Calculated properties

RbCa2Ta3O10 [P4/mmm] was studied in a calculation of effective masses (r²SCAN on HSE06's structure, without spin-orbit coupling) (remark: or more), where its effective electron mass mn* in the direction of largest mass equals 50 mₑ and its mh* along the heaviest direction equals 50 mₑ.
Within r²SCAN+rVV10, CaSiI4 [P21/m] (remark: or more) is found to have an effective electron mass mn* in the direction of largest mass of 50 mₑ.